DFT results

With r2SCAN+rVV10, we obtain for C6H11NO3S (C2, #5) a n(N 2p) per atom summed over filled states of 3.9, a N 2p-band center vs. VBM (occupied states) of -5.71 eV, a n(S 3p) per atom summed over filled states of 4.0 and a S 3p-band center vs. VBM (occupied states) of -2.21 eV. Calculations on elpasolite Rb2NaFeF6 with r2SCAN+U yield a mean Bader effective charge QB of Rb of 0.91 e, a mean Bader effective charge QB of Na of 0.90 e, a mean Bader effective charge QB of Fe of 2.12 e and a mean Bader effective charge QB of F of -0.81 e. Calculations on Sr4OI6 (P63mc) with r2SCAN+rVV10 yield a n(O 2p) per atom summed over filled states of 5.4, an O 2p-band center vs. VBM (occupied states) of -1.19 eV, a n(I 5p) per atom summed over filled states of 5.7 and an I 5p-band center vs. VBM (occupied states) of -1.48 eV. With r2SCAN+rVV10, we obtain for Y3ScC2 (C2/m) a n(Y 4d) per atom summed over filled states of 1.9, a n(Sc 3d) per atom summed over filled states of 1.6, an occupied Sc 3d band center relative to the Fermi level of -1.77 eV, a n(C 2p) per atom summed over filled states of 3.4 and an occupied C 2p band center relative to the Fermi level of -2.10 eV. Calculations on Ti4TaCo (Cmmm, #65) with r2SCAN yield an interband ε2 averaged over 800–2500 nm of 40. With r2SCAN+rVV10 shifted to the HSE06 gap, we obtain for Ca3Ga2Sb4 (C2/c, #15) a long-wavelength refractive index of 3.54, a high-frequency dielectric constant of 12.6, a real part of the complex refractive index at 589 nm of 4.65, a long-wavelength refractive-index anisotropy of 0.285, an optical anisotropy Δn (589 nm) of 1.127 and a direct absorption edge (α = 1 μm⁻¹) of 1.28 eV. Calculations on LiBiMnF6 (P-31c, #163) with r2SCAN+U yield a formation energy per atom of -2.83 eV per atom. With r2SCAN, we obtain for Li4Y3PuSe8 (R-3m, #166) a me* of 9.60 m_0.